First-principles data

1. alpha-Ti: PBEsol resistivity times mean free path, ρλ (in the basal plane) 12.43 10⁻¹⁶ Ω m², resistivity times mean free path, ρλ (along c) 9.729 10⁻¹⁶ Ω m²